Computed values

[r2SCAN + spin-orbit coupling] ZnTiN₂ (zinc titanium nitride) (I4̄2d, #122), holes: maximum power factor divided by relaxation time at 300 K = 19 ×10¹⁰ W/(m K² s), maximum power factor divided by relaxation time at 600 K = 44 ×10¹⁰ W/(m K² s), maximum power factor divided by relaxation time at 900 K = 56 ×10¹⁰ W/(m K² s)
[DFT-r2SCAN] SrSe2O5 (P-1): energy above the ground-state hull = 0.0 meV/atom, cohesion energy = 4.21 eV atom⁻¹, mass density = 4.21 g cm⁻³
[DFT-r2SCAN] 6R-CaSi₂ (R3̄m, #166): vibrational Helmholtz free energy at 50 K = 46 meV/atom, vibrational Helmholtz free energy at 100 K = 44 meV/atom, vibrational Helmholtz free energy at 200 K = 32 meV/atom, vibrational Helmholtz free energy at 298 K = 11 meV/atom, vibrational Helmholtz free energy at 600 K = -95 meV/atom, vibrational Helmholtz free energy at 1000 K = -294 meV/atom
[DFT-r2SCAN] GeSi7O16 (P3121): mean CLTE (1300 K) = 9.7 10⁻⁶/K
[r2SCAN+rVV10 and r2SCAN] ordered Mg₀.₅Hg₀.₅Se (Pna2₁, #33): square of the largest thickness-shear coupling factor k = 3.7 %, maximum effective transverse piezoelectric coefficient e31,f = 0.40 C/m2, largest piezoelectric energy harvesting (PEH) figure of merit = 1.5 GPa
[HSE06 + spin-orbit coupling] tetragonal SrWO₄, holes: Seebeck coefficient α for a doping density of 1e+18/cm³ at 900 K = 854 μV K⁻¹, Seebeck coefficient α for a doping density of 1e+19/cm³ at 900 K = 656 μV K⁻¹, Seebeck coefficient α for a doping density of 1e+20/cm³ at 900 K = 457 μV K⁻¹, Seebeck coefficient α for a doping density of 1e+21/cm³ at 900 K = 262 μV K⁻¹
[DFT-r2SCAN] La₃BiO₇ (lanthanum bismuth oxide) (Cmcm, #63): square root of the per-axis mean-square displacement (MSD) of La at 0 K = 0.033 angstrom, square root of the per-axis mean-square displacement (MSD) of Bi at 0 K = 0.026 angstrom, square root of the per-axis mean-square displacement (MSD) of O at 0 K = 0.061 angstrom
[DFT-r2SCAN] BiIrO₄ (bismuth iridium oxide) (C2/c, #15): DOS-weighted average phonon frequency ωav = 338 cm^-1, Debye temperature from the mean phonon frequency = 648 K, width of the largest phonon bandgap = 9 cm^-1, vibrational energy at 0 K = 62.9 meV/atom, specific heat cv at 298 K = 0.251 kJ/(kg K)
[DFT-r2SCAN] NaAlO2 (Pna21): vibrational Helmholtz free energy at 50 K = 76 meV/atom, vibrational Helmholtz free energy at 100 K = 75 meV/atom, vibrational Helmholtz free energy at 200 K = 67 meV/atom, vibrational Helmholtz free energy at 298 K = 53 meV/atom, vibrational Helmholtz free energy at 600 K = -25 meV/atom, vibrational Helmholtz free energy at 1000 K = -183 meV/atom
[r2SCAN + spin-orbit coupling] SiAs4Se8 (F-43m) (remark: The undoped crystal's own electrons and holes change the coefficient by 10 μV/K or more up to 10¹⁸ per cm³ at 600 K and up to 10¹⁹ at 900 K, and the second set's often at heavier doping and lower temperature too. Those values, of which some even have their sign reversed, hang on the gap, and on giving electrons and holes the same relaxation time. r2SCAN usually makes a gap too narrow. HSE06 gives these bands a gap of 0.98 eV): intrinsic charge-carrier density (ni, 600 K) = 1.2e+17 cm⁻³, intrinsic charge-carrier density (ni, 900 K) = 2.1e+18 cm⁻³
[r2SCAN + spin-orbit coupling] Ag3 P1 S4 (P4̄3n, #218), free carriers (electrons): (S²σ/τ)_max at T = 900 K subject to abs(S) ≥ 100 μV/K = 11 ×10¹⁰ W/(m K² s)
[r2SCAN+rVV10] K2PdAs2 (Cmcm): vibrational Helmholtz free energy at 50 K = 22 meV/atom, vibrational Helmholtz free energy at 100 K = 16 meV/atom, vibrational Helmholtz free energy at 200 K = -11 meV/atom, vibrational Helmholtz free energy at 298 K = -49 meV/atom, vibrational Helmholtz free energy at 600 K = -209 meV/atom, vibrational Helmholtz free energy at 1000 K = -480 meV/atom
[DFT-r2SCAN] Ag1 Bi1 F2 O1 (Cmcm, #63) (remark: without LO-TO splitting): ω_max(Γ) = 477 cm^-1
[DFT-r2SCAN] Cu2 Hf1 Se1 Te2 (C2/m, #12), absolute temperature 300 K: κL ∥ a (within one 100 nm grain) = 1.1 W m⁻¹ K⁻¹, b-axis κph within one 100 nm crystallite = 2.4 W m⁻¹ K⁻¹, lattice thermal conductivity along the c axis within a single 100 nm grain = 0.85 W m⁻¹ K⁻¹
[r2SCAN+U+rVV10] CoO₂ (cobalt oxide) (C2/m, #12), absolute temperature 300 K: 50% thermal conductivity accumulation frequency = 156 cm^-1, 90% thermal conductivity accumulation frequency = 322 cm^-1
[r2SCAN+rVV10] AgGaSe₂ (silver gallium selenide) (P4̄m2, #115): square root of the per-axis mean-square displacement (MSD) of Ag at 0 K = 0.058 angstrom, square root of the per-axis mean-square displacement (MSD) of Ga at 0 K = 0.046 angstrom, square root of the per-axis mean-square displacement (MSD) of Se at 0 K = 0.046 angstrom